Simulation summary

Pt4AlGa3Ge4 (P-43m) was studied in r2SCAN+SOC, where its density of states N(E) averaged over approximately EF ± 0.4 eV equals 0.339 states/eV per atom and its PtGaGe–PtAlGe mixing energy (F-43m endmembers as reference) equals -0.560 meV per atom. intermetallic LaIrNi (Imma, no. 74) was studied in HSE06 hybrid DFT (remark: without LO-TO splitting), where its highest optical phonon frequency at Γ equals 227 1/cm. AlGeO3 (P-31m, no. 162) (P = 2.5 GPa) was studied in r2SCAN meta-GGA, where its min. optical phonon freq. at Γ (imag. as negative) equals 204.3 1/cm, its average κL at room temperature equals 49.45 W/(m·K), its 300 K lattice thermal conductivity (LTC) transverse to the c axis equals 56.11 W/(m·K), its phonon thermal conductivity along the c-axis at room temperature equals 36.12 W/(m·K) and its average lattice thermal conductivity of the isotopically pure crystal at room temperature equals 51.41 W/(m·K). MgO2 (magnesium oxide) (Pa-3, no. 205) (-1.5% biaxial strain parallel to (001)) was studied in r2SCAN meta-GGA, where its static dielectric constant ε0 equals 6.1. Within PET-OMat-S (machine-learned potential), Y3Sc2InN6 (yttrium scandium indium nitride) (P3m1, no. 156) (remark: doubtful) is found to have an average κL at room temperature of 7.079 W/(m·K), a 300 K lattice thermal conductivity (LTC) transverse to the c axis of 7.565 W/(m·K), a phonon thermal conductivity along the c-axis at room temperature of 6.106 W/(m·K) and an average lattice thermal conductivity of the isotopically pure crystal at room temperature of 7.081 W/(m·K). beta-CuCNS (P6_3mc, no. 186) (+1% biaxial strain parallel to (10-10)) was studied in r2SCAN meta-GGA, where its strain-induced change in total energy equals 1.412 meV per atom and its ⟨σ∥⟩ (tension positive) equals 1.326 GPa. Within mBEEF, intermetallic ScPtAg2 (P4/mmm, no. 123) (P = 10 GPa) is found to have a density of states N(E) averaged over approximately EF ± 0.2 eV of 0.564 states/eV per atom and an average Fermi velocity of 5.005 10⁵ m/s. Within TPSS, intermetallic WNbMo6 (Amm2, no. 38) is found to have a density of states N(E) averaged over approximately EF ± 0.2 eV of 0.566 states/eV per atom.